compound; symmetry; method; result
Ta₃FeRu₂; Cmmm, no. 65; DFT-r2SCAN; "Js 0.26 T; spin polarization at the Fermi level 29 %"
La₃YNi₂; C2/m, no. 12; DFT-r2SCAN; "Js 0.026 T; spin polarization at the Fermi level -3 %"
Sr₅Np₅O₁₈; P1̄, no. 2; r2SCAN+U; Js 0.25 T
RbKPaBr₆; P3̄1c, no. 163; r2SCAN+rVV10; Js 0.032 T
Cu₄FeSe₄; I4̄2m, no. 121; DFT-r2SCAN; "Js 0.27 T; spin polarization at the Fermi level 100 %"
C₁₂H₂₀CuN₁₂Na₂O₁₈; P1̄, no. 2; r2SCAN+rVV10; Js 0.020 T
Th₄UO₁₀; R3̄m, no. 166; r2SCAN+U; Js 0.11 T
NbMn2Pt9; P4/mmm; DFT-r2SCAN; "Js 0.63 T; spin polarization at the Fermi level 21 %"